[HSE] an As dangling bond (backed by two Ga and one As) with added F near the interface of Al2O3 on As-terminated GaAs(001), 1.2 Å into the GaAs from interface 2, the lower As-terminated (001) face of GaAs against Al2O3 (remark: one site in one model; the passivant doesn't stay bonded at the defect; the defect moves or rebonds away from this site): net spin moment (charge state -1) = 1 μB, length of the F atom's shortest bond, to Al (charge state -1) = 1.787 Å, intrinsic atomic orbital (IAO) charge of the F atom (charge state -1) = -0.51 e, largest Hirshfeld spin of one atom, on As (charge state -1) = 0.57 μB
[RPBE//rev-vdW-DF2] reaction H2* → 2 H* on Al-terminated Al3Ti(110) precovered with 3.6 N(CH3)2 per nm², surface cell area 1.4 nm² (remark: DFT didn't follow the whole path; the clean surface's value is doubtful): energy of the transition state less that on the clean surface, both relative to the gas = 0.12 eV
[rev-vdW-DF2] subsurface interstitial H under the ferromagnetic Ni(111) surface, the most weakly bound atom of an adsorbed layer of 10.5 H atoms/nm² (5 per cell), with the others left on the surface, most stable site up to 2.15 Å deep: vibrational frequency of H in the fixed host (lowest of three modes) = 747 cm⁻¹, vibrational frequency of H in the fixed host (middle of three modes) = 823 cm⁻¹, vibrational frequency of H in the fixed host (highest of three modes) = 869 cm⁻¹
[dielectric-dependent r2SCAN hybrid on r2SCAN geometries] Si (elemental silicon) (Fd-3m, no. 227), Cd substituting for Si at an undissociated 60° dislocation, Burgers vector 1/2⟨110⟩, line along ⟨110⟩, glide plane (111), core structure: glide set, with a 5/7 ring and its core atoms paired along the line, one defect per 15.4 Å of line (remark: the same calculation in r2SCAN missed its lab check): binding energy to the dislocation (positive if they attract, charge -1) = 1.53 eV
[PBE0-D3(BJ)/SMD//B3LYP-D4] the aqueous cleavage of the W-O bond of WO2(OH)-OWO2OH (a cluster model of WO3) by HBr, 3 further explicit waters, etchant at 1 mol/L, its parts already together, a path on which the metal first binds the new group (remark: this method missed its lab check; includes the metal's uptake of water; the metal may hold too few waters; forms with a further bridge, which can be much lower, were left out): Gibbs energy of the reactant complex relative to the separated reactants (25 °C) = -10.5 kJ/mol, Gibbs energy of the first transition state relative to the separated reactants (W-Br forms, 25 °C) = 5.4 kJ/mol, Gibbs energy of the first intermediate relative to the separated reactants (with the bond whole and a new group other than water on the metal, 25 °C) = -18.9 kJ/mol, Gibbs energy of the second transition state relative to the separated reactants (2 H transfers, 25 °C) = 30.1 kJ/mol, Gibbs energy of the second intermediate relative to the separated reactants (with the bond whole and a new group other than water on the metal, 25 °C) = 4.7 kJ/mol, Gibbs energy of the third transition state relative to the separated reactants (W-O breaks, 25 °C) = 29.2 kJ/mol
[harmonic transition-state theory on r2SCAN+rVV10//rev-vdW-DF2] reaction Ru(C6H6)(chd)* → Ru(chd)* + C6H6* on Al-terminated RuAl(100) precovered with 16.1 H per nm², 1.61 nm² cell, chd: 1,3-cyclohexadiene (remark: the same calculation in rev-vdW-DF2 missed its lab check on clean surfaces' barriers; DFT didn't follow the whole path; may be too fast, as any rise to the separated fragments isn't counted): log10 of the forward rate constant in s⁻¹ (200 °C) = 0.2, log10 of the forward rate constant in s⁻¹ (300 °C) = 2.5, log10 of the forward rate constant in s⁻¹ (400 °C) = 4.1
[r²SCAN] amorphous Ga-Zn-O with Ga:Zn = 1:5, Ga atom (bonded to 4 O; 2.86 Å from the defect) at interstitial H (charge -1; as H on metal; nearest metals Zn at 1.7 Å, Zn at 1.7 Å, Ga at 2.9 Å, Zn at 3.2 Å and Zn at 3.2 Å) (remark: such values missed their lab check; a learned potential made the glass; usually not the lowest form at this charge; the sign means little, as η is near 1): quadrupole coupling C_Q of ⁷¹Ga = 15.4 MHz, field-gradient asymmetry η = 0.97
[BEEF-vdW on rev-vdW-DF2 geometries] bare NiAl(110) surface, ordered monolayer of the amine C18H39N (R-NH2 → RNH2*, R = octadecyl), 4.33 molecules per square nanometre, with 1 in the computational cell (remark: this kind of calculation missed its lab check; such changes were mostly too negative): change in work function on coating = -2.87 eV
[HSE06 on r2SCAN geometries] amorphous 5:1:3 indium-gallium-zinc oxide, In atom (bonded to 6 O; 3.60 Å from the defect) at interstitial H (charge -1; as a hydroxyl; nearest metals In at 2.5 Å, In at 2.6 Å, In at 2.6 Å, Ga at 2.7 Å and Zn at 3.0 Å) (remark: such values missed their lab check, which had only other elements; a learned potential made the glass; it may ionize in a larger cell; metals trap two of the electrons, and in HSE06 such forms are almost never as stable as charge +1): quadrupole coupling C_Q of ¹¹⁵In = -279 MHz
[r2SCAN ΔSCF on r2SCAN+rVV10 geometries] adsorbate-free Mo (110) facet, C atom (bonded to H and 2 C, and to 3 Mo of the surface) of intact adsorbed HfCp2Me2, adsorption density 0.89 nm⁻² (remark: not checked against measurements; partly dissociated, with a bond stretched by over 18%; at best metastable, as a reacted form is lower): core-level C 1s binding-energy shift (relative to C bonded to H, 2 C and Hf in gaseous HfCp2Me2, after adding the adsorbate-free surface's work function) = -0.65 eV
[ωB97M-V//ωB97X-D3(BJ)] gaseous Mn(Me-amd), name: (N,N'-dimethylacetamidinato)manganese (remark: not checked against measurements): adiabatic ionization energy = 5.87 eV
[r2SCAN molecular dynamics] rearranged NH2/NH-functionalized a-Si3N4 surface, one impact of a neutral 5 eV Cl atom, normal incidence, impact parameters 1.12 Å to N (4.2 Å deep) and 0.41 Å to Si (5.2 Å deep), slab at 0 K, depth measured from the topmost host atom, positive inward (remark: one trajectory, not a mean; a learned potential made the glass): gain in potential energy (at 1.3 fs) = -0.55 eV, gain in potential energy (at 13.3 fs) = -0.69 eV, gain in potential energy (at 25.3 fs) = -0.63 eV, gain in potential energy (at 37.3 fs) = -0.62 eV, gain in potential energy (at 49.3 fs) = -0.71 eV, gain in potential energy (at 61.3 fs) = -0.24 eV